With r2SCAN meta-GGA, we obtain for the 119Sn Mössbauer spectrum of Ag5Au4Sn (C2/m) an isomeric shift of Sn referred to CaSnO₃ or SnO₂ of 2.34 mm/s, a Sn quadrupole splitting of -0.28 mm/s, a Sn-site Vzz of 3.32 ×10²¹ V/m² and a tin electric field gradient (EFG) asymmetry parameter of 0.21.
Calculations on the 119Sn Mössbauer effect in calcium tin iridium oxide (CaSnIrO₆) (P3̄1c) with r2SCAN meta-GGA yield an isomeric shift of Sn referred to CaSnO₃ or SnO₂ of 0.34 mm/s, a Sn quadrupole splitting of -0.51 mm/s, a Sn-site Vzz of 6.17 ×10²¹ V/m² and a tin electric field gradient (EFG) asymmetry parameter of 0.04.
Calculations on the 119Sn Mössbauer effect in intermetallic Zr₂Zn₂Sn (Cmmm) with r2SCAN meta-GGA yield an isomeric shift of Sn referred to CaSnO₃ or SnO₂ of 1.61 mm/s, a Sn quadrupole splitting of 1.19 mm/s, a Sn-site Vzz of 12.5 ×10²¹ V/m² and a tin electric field gradient (EFG) asymmetry parameter of 1.
Calculations on the 119Sn Mössbauer spectrum of YPdPtSn (F-43m) with r2SCAN meta-GGA yield an isomeric shift of Sn referred to CaSnO₃ or SnO₂ of 1.60 mm/s and a Sn quadrupole splitting of 0.00 mm/s.